Formula	Space group	System	Method	Result
Nb10Ge7	P-31m	-	DFT (r2SCAN)	density of states within about 0.4 eV of the Fermi level 0.498 states/eV per atom; shear modulus (Hill average) 96.67 GPa; Young's modulus (Hill average) 247.1 GPa; elastic constant C11 338.1 GPa; elastic constant C12 123.0 GPa; elastic constant C13 103.9 GPa
Al$_5$NiAgBa	No. 12	-0.75% strain applied along the [010] axis	DFT (LDA)	density of states within about 0.4 eV of the Fermi level 0.327 states/eV per atom
AgSbH$_6$	No. 139	-	hybrid DFT (HSE06)	density of states within about 0.4 eV of the Fermi level 0.103 states/eV per atom
In$_5$SbTe$_9$	No. 157	-	r2SCAN+D4	density of states within about 0.4 eV of the Fermi level 0.225 states/eV per atom
Ni$_4$PtPd$_4$Co$_4$	No. 87	-	DFT-PBEsol	density of states within about 0.4 eV of the Fermi level 1.214 states/eV per atom; spin polarisation near the Fermi level -63.98 %; largest spin moment on one atom 1.872 μB
Al$_2$B$_6$P$_2$Sb$_5$As	No. 8	-	DFT (r2SCAN)	density of states within about 0.4 eV of the Fermi level 0.096 states/eV per atom
W$_2$TiTa	No. 131	-	TPSS	density of states within about 0.4 eV of the Fermi level 1.175 states/eV per atom
Zr2TiCo3Cu6	Fmmm	+1.6% biaxial strain in the (001) plane	optB86b-vdW	density of states within about 0.4 eV of the Fermi level 0.379 states/eV per atom
Pd$_2$RhFe	No. 123	↑↑↓ spin order	DFT (LDA)	density of states within about 0.4 eV of the Fermi level 1.142 states/eV per atom; spin polarisation near the Fermi level -1.35 %; largest spin moment on one atom 3.105 μB
ordered Y$_2$HfAs$_{2.5}$P$_{0.5}$	No. 8	-	DFT (r2SCAN)	density of states within about 0.4 eV of the Fermi level 0.265 states/eV per atom
LiGdMg$_2$	No. 139	-	HSEsol	density of states within about 0.4 eV of the Fermi level 0.571 states/eV per atom; shear modulus (Hill average) 12.76 GPa; Young's modulus (Hill average) 33.76 GPa; highest zone-centre vibration of the computed cell 278.1 cm⁻¹; largest spin moment on one atom 7.539 μB; Poisson's ratio (Hill average) 0.323
Mo$_2$W$_5$Nb	No. 131	-	DFT-PBEsol	density of states within about 0.4 eV of the Fermi level 0.472 states/eV per atom; shear modulus (Hill average) 145.5 GPa; Young's modulus (Hill average) 375.0 GPa; highest zone-centre vibration of the computed cell 280.5 cm⁻¹; energy relative to the I4/mmm order 1.972 meV/atom; Poisson's ratio (Hill average) 0.289